Computed values

As measured, InAs (zincblende, F-43m) has a density of 5.667 g/cm³. According to r2SCAN, InAs [Pa-3] has a lattice constant a of 7.475 angstrom, a theoretical density of 6.035 g cm⁻³, an avg. NN distance rNN of 2.617 angstrom and a separation of the closest pair of atoms of 2.617 angstrom.
According to AM05, a (110) slab of thortveitite-type Sc2Si2O7 (film 5.0 angstroms in thickness) has a valence band maximum below the vacuum level of 6.82 eV.